CH3CHCHNCH3(ads) → CH3CCHNCH3(ads) + H(ads) on Al/Cu-terminated θ-CuAl2(101) / harmonic transition-state theory on optB88-vdW//rev-vdW-DF2 (remark: the same calculation in rev-vdW-DF2 missed its lab check on barriers) / base-10 logarithm of the forward reaction rate constant in s⁻¹ at 200 °C: 3.6 / base-10 logarithm of the forward reaction rate constant in s⁻¹ at 300 °C: 5.2 / base-10 logarithm of the forward reaction rate constant in s⁻¹ at 400 °C: 6.4